Simulation summary

| crystal | symmetry | method | remark | highest Γ-point phonon frequency [cm-1] |
|---|---|---|---|---|
| PtCr$_2$ | Fd-3m, cubic | GGA-PBEsol | without LO-TO splitting | 291 |